Calculated properties

GAM run on GaAl2In2BAs6 (space group #8) finished: ΔE_mix vs. Cm GaAl4BAs6 and Cm GaIn4BAs6 = 2.799 meV per atom